First-principles data

unimolecular gas-phase decomposition of Ru(CO)₃(N₂) to Ru(CO)₂(N₂) + CO | ωB97M-V//ωB97X-D3(BJ) (remark: not checked against measurements) | ΔE_diss(0 K): 1.56 eV
unimolecular gas-phase decomposition of AlCl₂(OSiH₃) to AlCl₂ + SiH₃O | r2SCAN-D4//ωB97X-D3(BJ) (remark: not checked against measurements) | ΔE_diss(0 K): 5.41 eV
unimolecular gas-phase decomposition of In(SH)₃ to In(SH)₂ + SH | r2SCAN-D4//ωB97X-D3(BJ) (remark: not checked against measurements) | ΔE_diss(0 K): 2.94 eV
gas-phase dissociation Sn(tBu)(NMe2)3 → Sn(tBu)(NMe2)2 + NMe2 | PBE0-D3(BJ)//ωB97X-D3(BJ) (remark: not checked against measurements) | ΔE_diss(0 K): 2.28 eV
the gas-phase dissociation ZnH(NiPr2) → Zn(NiPr2) + H | PBE0-D3(BJ)//ωB97X-D3(BJ) (remark: not checked against measurements) | ΔE_diss(0 K): 3.38 eV
the gas-phase dissociation Si(NEt2)(OMe)2 → Si(NEt2)(OMe) + OCH3 | ωB97M-V//ωB97X-D3(BJ) (remark: not checked against measurements) | ΔE_diss(0 K): 2.58 eV
gas-phase bond fission of OsF₅ yielding OsF₄ + F | ωB97M-V//ωB97X-D3(BJ) (remark: not checked against measurements; a ground state's spin is unsure) | ΔE_diss(0 K): 3.11 eV
gas-phase dissociation PEt3 → PEt2 + C2H5 | ωB97M-V//ωB97X-D3(BJ) (remark: not checked against measurements) | ΔE_diss(0 K): 3.03 eV